* Sr(OH)I (strontium hydroxide iodide) [C2/m]: DFT-r2SCAN nearest neighbours (O–H) 0.96 Å, nearest neighbours (Sr–O) 2.48 Å, nearest neighbours (H–I) 3.13 Å
* HfCoSi2 [Immm]: DFT-r2SCAN nearest neighbours (Co–Si) 2.30 Å, nearest neighbours (Si–Si) 2.31 Å, nearest neighbours (Hf–Si) 2.63 Å